Computed values

Crystal; Symmetry; System; Method; Result
ZnMoZrHf; P4mm, No. 99; -; r2SCAN-L; "density of states within about 0.2 eV of the Fermi energy 0.910 states/eV per atom; mean Fermi speed 3.607 10⁵ m/s"
Cu4RhSc; F-43m, No. 216; neutral rhodium-on-copper antisite, 24 atoms/cell; r²SCAN; density of states within about 0.4 eV of the Fermi energy 0.531 states/eV per atom